Computed values

Ge1 Se1 [R3̄m] by r²SCAN+rVV10 -> ΔHf -0.24 eV atom⁻¹; vs expt.: Ge1 Se1 (Pnma): formation enthalpy -50.3 kJ/mol (298.15 K, fluorine combustion calorimetry)
Al22 Gd1 O34 [P1̄] by r2SCAN -> ΔHf -3.25 eV atom⁻¹
N4 Sc1 Zr3 [Pm3̄m] by r2SCAN -> ΔHf -2.02 eV atom⁻¹
As4 Cd1 Mg1 Sn2 [I4̄] by r²SCAN+rVV10 -> ΔHf -0.29 eV atom⁻¹
BiInSe2 [C2/m] by r²SCAN+rVV10 -> ΔHf -0.48 eV atom⁻¹
Mg2HgZn2Se5 [I-4m2] by r²SCAN+rVV10 -> ΔHf -0.94 eV atom⁻¹
Ag2TeO5 [Cc] by r2SCAN -> ΔHf -0.56 eV atom⁻¹
wurtzite BeSe by r2SCAN -> ΔHf -0.93 eV atom⁻¹
Nb1 O8 Te2 Y1 [Cmce] by r2SCAN -> ΔHf -2.27 eV atom⁻¹
H1 Li1 O1 [P4/nmm] by r²SCAN+rVV10 -> ΔHf -1.66 eV atom⁻¹; vs expt.: formation enthalpy -484.93 kJ/mol (298.15 K)
SrGaAlS4 [P4/nbm] by r2SCAN -> ΔHf -1.52 eV atom⁻¹
Fe1 S5 Th2 [C2/c] by r2SCAN -> ΔHf -1.85 eV atom⁻¹
Ba3 In1 S6 Y1 [R3̄c] by r²SCAN+rVV10 -> ΔHf -2.14 eV atom⁻¹
Ba1 Hf2 O6 Sr1 [I4̄2m] by r2SCAN -> ΔHf -3.64 eV atom⁻¹
Ge2 O7 Y2 [C2/m] by r2SCAN -> ΔHf -2.83 eV atom⁻¹
InAsS3 [Cmc21] by r²SCAN+rVV10 -> ΔHf -0.43 eV atom⁻¹
Li3CaMnN3 [R-3] by r2SCAN -> ΔHf -0.81 eV atom⁻¹
Ni3Te2 [P21/m] by r2SCAN -> ΔHf -0.15 eV atom⁻¹
MgCdS2 [R3m] by r2SCAN -> ΔHf -1.22 eV atom⁻¹
layered perovskite Rb₂NiF₄ by r²SCAN+U -> ΔHf -2.74 eV atom⁻¹
LiZnBO3 [P-1] by r2SCAN -> ΔHf -2.25 eV atom⁻¹
B2 K1 O6 Sb1 [Cc] by r2SCAN -> ΔHf -2.21 eV atom⁻¹
Cu2CdSnTe2Se2 [Fmm2] by r²SCAN+rVV10 -> ΔHf -0.32 eV atom⁻¹
B2 K2 S7 [C2/c] by r2SCAN -> ΔHf -0.77 eV atom⁻¹
Cu2HgSnSeS3 [Cm] by r2SCAN -> ΔHf -0.37 eV atom⁻¹
Na2 O3 Ti1 [C2/c] by r2SCAN -> ΔHf -2.66 eV atom⁻¹; vs expt.: Na2 O3 Ti1 (A): formation enthalpy -1576.1 kJ/mol, or -2.7226 eV/atom (298 K)
BaCoIrO6 [P312] by r²SCAN+U -> ΔHf -1.46 eV atom⁻¹
As1 O7 Y3 [Cmcm] by r2SCAN -> ΔHf -3.16 eV atom⁻¹
Cr2 S8 Tl1 V3 [Cm] by r2SCAN -> ΔHf -1.10 eV atom⁻¹
N3 O11 Rb1 U1 [R3̄c] by r2SCAN -> ΔHf -1.29 eV atom⁻¹
Mn2Fe(CN)6 [P-31m] by r2SCAN -> ΔHf 0.01 eV atom⁻¹
La3 O10 Re2 [C2/m] by r2SCAN -> ΔHf -2.86 eV atom⁻¹